Calculated properties

monoclinic C10H14Cu2I2N4Se2 (P21/c, no. 14)
functional: r2SCAN+rVV10
elastic modulus c11: 32.2 GPa
elastic modulus c12: 14.0 GPa
elastic modulus c13: 13.6 GPa
elastic modulus c22: 29.3 GPa
elastic modulus c23: 9.8 GPa
elastic modulus c33: 36.8 GPa

orthorhombic SnCdAsP (I212121, no. 24)
functional: r2SCAN+rVV10
elastic modulus c44: 39.1 GPa
elastic modulus c55: 38.1 GPa
elastic modulus c66: 37.9 GPa

LiLa2RuO6 (P21/c)
functional: DFT (r2SCAN)
elastic modulus c11: 206 GPa
elastic modulus c12: 74.8 GPa
elastic modulus c13: 85.2 GPa
elastic modulus c22: 120 GPa
elastic modulus c23: 68.2 GPa
elastic modulus c33: 203 GPa

orthorhombic ZrYSi2 (Amm2, no. 38)
functional: DFT (r2SCAN)
elastic modulus c44: 70.3 GPa
elastic modulus c55: 55.9 GPa
elastic modulus c66: 129 GPa

trigonal AlInNi4La2 (P-3m1, no. 164)
functional: DFT (r2SCAN)
elastic modulus c11: 144 GPa
elastic modulus c12: 72.5 GPa
elastic modulus c13: 49.8 GPa
elastic modulus c33: 105 GPa
elastic modulus c44: 25.4 GPa
elastic modulus c14: 1.5 GPa

rhombohedral Ga4CdSb4Se (R3m, no. 160)
functional: r2SCAN+rVV10
elastic modulus c11: 101 GPa
elastic modulus c12: 33.8 GPa
elastic modulus c13: 28.7 GPa
elastic modulus c33: 111 GPa
elastic modulus c44: 25.4 GPa
elastic modulus c14: -8.4 GPa

rhombohedral CoGdH6 (R-3m, no. 166)
functional: DFT (r2SCAN)
elastic modulus c11: 183 GPa
elastic modulus c12: 46.2 GPa
elastic modulus c13: 41.0 GPa
elastic modulus c33: 143 GPa
elastic modulus c44: 44.2 GPa
elastic modulus c14: -1.7 GPa

orthorhombic NiYCaS3 (Cmcm, no. 63)
functional: DFT (r2SCAN)
remark: elastically unstable
elastic modulus c44: -1.0 GPa
elastic modulus c55: 30.3 GPa
elastic modulus c66: 42.6 GPa

orthorhombic HgIBr (Cmc21, no. 36)
functional: r2SCAN+rVV10
elastic modulus c11: 12.1 GPa
elastic modulus c12: 11.6 GPa
elastic modulus c13: 7.9 GPa
elastic modulus c22: 25.3 GPa
elastic modulus c23: 6.3 GPa
elastic modulus c33: 19.4 GPa

SrPt2GeSi (P4/nmm)
functional: DFT (r2SCAN)
elastic modulus c11: 179 GPa
elastic modulus c12: 59.3 GPa
elastic modulus c13: 91.7 GPa
elastic modulus c33: 168 GPa
elastic modulus c44: 54.3 GPa
elastic modulus c66: 6.4 GPa

monoclinic Mn2As (Pm, no. 6)
functional: DFT (r2SCAN)
elastic modulus c44: 30.7 GPa
elastic modulus c55: 42.4 GPa
elastic modulus c66: 45.1 GPa
elastic modulus c15: -3.9 GPa
elastic modulus c25: -1.7 GPa
elastic modulus c35: -1.9 GPa

orthorhombic AuCuAg2O4 (Immm, no. 71)
functional: r2SCAN+rVV10
remark: elastically unstable
elastic modulus c44: -14.3 GPa
elastic modulus c55: 10.4 GPa
elastic modulus c66: -4.3 GPa

monoclinic C16H14O6Zn (P21, no. 4)
functional: r2SCAN+rVV10
elastic modulus c44: 7.0 GPa
elastic modulus c55: 14.3 GPa
elastic modulus c66: 12.3 GPa
elastic modulus c15: -1.7 GPa
elastic modulus c25: -3.9 GPa
elastic modulus c35: 22.3 GPa

orthorhombic C8H6N2O4 (C2221, no. 20)
functional: r2SCAN+rVV10
elastic modulus c11: 19.8 GPa
elastic modulus c12: 6.7 GPa
elastic modulus c13: 17.7 GPa
elastic modulus c22: 42.8 GPa
elastic modulus c23: 9.5 GPa
elastic modulus c33: 32.1 GPa

Lu5Ir3 (P63/mcm)
functional: DFT (r2SCAN)
elastic modulus c11: 169 GPa
elastic modulus c12: 97.3 GPa
elastic modulus c13: 67.9 GPa
elastic modulus c33: 145 GPa
elastic modulus c44: 33.9 GPa

LiNb3Cl8 (Cmce)
functional: DFT (r2SCAN)
elastic modulus c11: 39.8 GPa
elastic modulus c12: 13.8 GPa
elastic modulus c13: 13.6 GPa
elastic modulus c22: 44.2 GPa
elastic modulus c23: 16.8 GPa
elastic modulus c33: 47.1 GPa

orthorhombic VNi3Te2Se2 (Cmm2, no. 35)
functional: DFT (r2SCAN)
elastic modulus c44: 19.0 GPa
elastic modulus c55: 22.8 GPa
elastic modulus c66: 24.1 GPa

orthorhombic CuBi2SbS5 (Cmc21, no. 36)
functional: DFT (r2SCAN)
elastic modulus c11: 108 GPa
elastic modulus c12: 20.9 GPa
elastic modulus c13: 27.2 GPa
elastic modulus c22: 35.4 GPa
elastic modulus c23: 19.7 GPa
elastic modulus c33: 54.7 GPa

orthorhombic GaIn2Ba (Amm2, no. 38)
functional: DFT (r2SCAN)
remark: elastically unstable
elastic modulus c11: 73.3 GPa
elastic modulus c12: 32.8 GPa
elastic modulus c13: 4.4 GPa
elastic modulus c22: 57.9 GPa
elastic modulus c23: 30.1 GPa
elastic modulus c33: 69.2 GPa

triclinic Ti2AgTe4 (P-1, no. 2)
functional: r2SCAN+rVV10
elastic modulus c11: 82.2 GPa
elastic modulus c12: 32.6 GPa
elastic modulus c13: 32.6 GPa
elastic modulus c22: 90.8 GPa
elastic modulus c23: 32.3 GPa
elastic modulus c33: 60.1 GPa

monoclinic Bi2Ba5 (C2/c, no. 15)
functional: r2SCAN+rVV10
elastic modulus c44: 14.0 GPa
elastic modulus c55: 15.2 GPa
elastic modulus c66: 5.4 GPa
elastic modulus c15: 0.5 GPa
elastic modulus c25: -1.5 GPa
elastic modulus c35: 1.3 GPa

orthorhombic Al5Ag5Ba2 (Amm2, no. 38)
functional: DFT (r2SCAN)
elastic modulus c44: 29.5 GPa
elastic modulus c55: 46.9 GPa
elastic modulus c66: 35.8 GPa

tetragonal SnCuAg2Se4 (I-4, no. 82)
functional: r2SCAN+rVV10
elastic modulus c11: 70.7 GPa
elastic modulus c12: 57.6 GPa
elastic modulus c13: 54.5 GPa
elastic modulus c33: 65.8 GPa
elastic modulus c44: 16.3 GPa
elastic modulus c66: 20.5 GPa

monoclinic PtBa2Sb2 (C2/m, no. 12)
functional: r2SCAN+rVV10
elastic modulus c44: 26.1 GPa
elastic modulus c55: 27.1 GPa
elastic modulus c66: 16.5 GPa
elastic modulus c15: -4.8 GPa
elastic modulus c25: -1.8 GPa
elastic modulus c35: -4.0 GPa